Simulation summary

With HSE, we obtain for Cu substituting for Ga (Cu<sub>Ga</sub>) in wurtzite gallium nitride (charge 0, spin 1, about Cs symmetry, nucleus: Ga with 4 N at 1.91 to 1.95 Å, 3.22 Å from the atom with the most spin, mean of 2 alike) (remark: the isotropic part lacks core polarization) an isotropic ⁶⁹Ga hyperfine coupling a of -9.30 MHz and an axial ⁶⁹Ga hyperfine coupling b (A∥ = a + 2b) of 0.66 MHz.
With HSE, we obtain for Cr substituting for Ga (Cr<sub>Ga</sub>) in monoclinic gallium oxide (charge +1, spin 1, on the Ga site with 6 O at a mean 2.00 Å, about Cs symmetry, nucleus: Ga with 4 O at 1.83 to 1.89 Å, 3.44 Å from the atom with the most spin, mean of 2 alike) (remark: the isotropic part lacks core polarization) an isotropic ⁶⁹Ga hyperfine coupling a of 4.55 MHz and an axial ⁶⁹Ga hyperfine coupling b (A∥ = a + 2b) of 0.62 MHz.